B3LYP-D4/C-PCM predicts that the intermediate species in Al–As bond rupture via HBr attack on AlCl₂(H₂O)-AsH₂ (a molecular model of AlAs) in aqueous medium (3 further explicit waters, etchant at 1 mol/L, its parts already together, direct path with no adduct; at this point: with the bond whole and no new group other than water on the metal) has a length of the Al–As bond to the leaving group of 2.674 Å.